With r2SCAN, we obtain for a Ga atom (bonded to 4 O; 2.74 Å from the defect) at an O vacancy (charge +2; the missing O was bonded to 2 In and 1 Ga; nearest metals In at 1.9 Å, In at 2.5 Å, Ga at 2.7 Å, Ga at 3.4 Å and In at 3.8 Å) in a-InGaZnO4 (low density, 4.75 g/cc) (remark: not checked against measurements; a learned potential made the glass; without the cell's charged background, about 0.2 eV higher per unit of positive charge; with the core hole its sign may differ) a Ga 1s BE shift (initial state only) vs. mean Ga BE of the defect-free film of 0.13 eV and an initial-state ΔBE(Ga 1s) vs. the same atom without the defect of 0.30 eV.
Calculations on a Ga atom (neighbours O at 1.87, 1.91, 1.94, 1.96 and 2.05 Å; nearest metal Ga at 2.93 Å; 2.72 Å from the defect) at interstitial H (charge +1; as a hydroxyl; nearest metals Ga at 2.4 Å, Ga at 2.5 Å, Ga at 2.5 Å, Ga at 2.7 Å and Ga at 2.8 Å) in non-crystalline Ga2O3 with r2SCAN (remark: not checked against measurements; a learned potential made the glass; without the cell's charged background, about 0.2 eV higher per unit of positive charge; with the core hole its sign may differ) yield a Ga 1s BE shift (initial state only) vs. mean Ga BE of the defect-free film of 0.53 eV and an initial-state ΔBE(Ga 1s) vs. the same atom without the defect of 0.35 eV.
Calculations on a Ga atom (bonded to 5 O; 3.97 Å from the defect) at an O vacancy (charge 0; the missing O was bonded to 2 Ga and 2 Zn; nearest metals Ga at 1.5 Å, Ga at 1.7 Å, Zn at 2.5 Å, Zn at 2.6 Å and Ga at 3.3 Å) in amorphous GaZnO_x (Ga/Zn = 5/1) with r2SCAN (remark: not checked against measurements; a learned potential made the glass; with the core hole its sign may differ) yield a Ga 1s BE shift (initial state only) vs. mean Ga BE of the defect-free film of -0.04 eV and an initial-state ΔBE(Ga 1s) vs. the same atom without the defect of -0.06 eV.
Calculations on a Ga atom (bonded to 4 O; 3.89 Å from the defect) at an O vacancy holding one H (charge -1; as H on metal; the missing O was bonded to 1 In, 1 Ga and 1 Zn; nearest metals In at 2.2 Å, In at 2.6 Å, Ga at 3.3 Å, Zn at 3.6 Å and Ga at 3.8 Å) in amorphous In-Ga-Zn oxide (In:Ga:Zn = 2:1:1) with r2SCAN (remark: not checked against measurements; a learned potential made the glass; it may ionize in a larger cell; metals trap two of the electrons, and in HSE06 such forms are almost never as stable as charge +1; includes a lasting rearrangement of the glass; without the cell's charged background, about 0.2 eV higher per unit of positive charge; with the core hole its sign may differ) yield a Ga 1s BE shift (initial state only) vs. mean Ga BE of the defect-free film of 0.33 eV and an initial-state ΔBE(Ga 1s) vs. the same atom without the defect of 0.08 eV.
With r2SCAN, we obtain for a Ga atom (bonded to 4 O; 3.36 Å from the defect) at an O vacancy (charge +2; the missing O was bonded to 2 In and 2 Zn; nearest metals Zn at 2.0 Å, In at 2.4 Å, In at 2.4 Å, Zn at 3.0 Å and Ga at 3.4 Å) in amorphous InGaZnO_x (In/Ga/Zn molar ratio 1/1/2) (remark: not checked against measurements; a learned potential made the glass; includes a lasting rearrangement of the glass; without the cell's charged background, about 0.2 eV higher per unit of positive charge; with the core hole its sign may differ) a Ga 1s BE shift (initial state only) vs. mean Ga BE of the defect-free film of 0.20 eV and an initial-state ΔBE(Ga 1s) vs. the same atom without the defect of 0.08 eV.
Calculations on a Ga atom (bonded to 5 O; 2.78 Å from the defect) at interstitial H (charge -1; as H on metal; nearest metals In at 1.9 Å, In at 2.0 Å, Ga at 2.8 Å, Ga at 3.0 Å and In at 3.3 Å) in amorphous InGaZnO_x (In/Ga/Zn molar ratio 2/2/1) with r2SCAN (remark: not checked against measurements; a learned potential made the glass; usually not the lowest form at this charge; without the cell's charged background, about 0.2 eV higher per unit of positive charge; with the core hole its sign may differ) yield a Ga 1s BE shift (initial state only) vs. mean Ga BE of the defect-free film of -0.14 eV and an initial-state ΔBE(Ga 1s) vs. the same atom without the defect of 0.05 eV.
Calculations on a Ga atom (neighbours O at 1.79, 1.84 and 1.85 Å; H at 1.60 Å; nearest metal Ga at 2.98 Å; 1.6 Å from the defect) at an O vacancy holding one H (charge +1; as H on metal; the missing O was bonded to 2 In and 1 Ga; nearest metals Ga at 1.7 Å, In at 2.1 Å, In at 2.8 Å, Ga at 3.1 Å and Ga at 3.2 Å) in amorphous In-Ga oxide (In:Ga = 1:1) with r2SCAN (remark: not checked against measurements; a learned potential made the glass; without the cell's charged background, about 0.2 eV higher per unit of positive charge; with the core hole its sign may differ) yield a Ga 1s BE shift (initial state only) vs. mean Ga BE of the defect-free film of 0.45 eV and an initial-state ΔBE(Ga 1s) vs. the same atom without the defect of 0.43 eV.
With r2SCAN, we obtain for a Ga atom (bonded to 5 O; to 4 O without the defect; 2.45 Å from the defect) at interstitial H (charge -1; as a hydroxyl; nearest metals Zn at 2.3 Å, Ga at 2.4 Å, Ga at 2.4 Å, In at 2.8 Å and In at 3.2 Å) in amorphous InGaZnO_x (In/Ga/Zn molar ratio 1/3/2) (remark: not checked against measurements; a learned potential made the glass; metals trap two of the electrons, and in HSE06 such forms are almost never as stable as charge +1; includes a lasting rearrangement of the glass; without the cell's charged background, about 0.2 eV higher per unit of positive charge; with the core hole its sign may differ) a Ga 1s BE shift (initial state only) vs. mean Ga BE of the defect-free film of 0.41 eV and an initial-state ΔBE(Ga 1s) vs. the same atom without the defect of 0.19 eV.
Calculations on a Ga atom (bonded to 5 O; 2.71 Å from the defect) at interstitial H (charge +1; as a hydroxyl; nearest metals Ga at 2.4 Å, Zn at 2.5 Å, Ga at 2.7 Å, Ga at 2.8 Å and Zn at 2.8 Å) in amorphous Ga-Zn oxide (Ga:Zn = 2:1) with r2SCAN (remark: not checked against measurements; a learned potential made the glass; without the cell's charged background, about 0.2 eV higher per unit of positive charge; with the core hole its sign may differ) yield a Ga 1s BE shift (initial state only) vs. mean Ga BE of the defect-free film of 0.23 eV and an initial-state ΔBE(Ga 1s) vs. the same atom without the defect of 0.28 eV.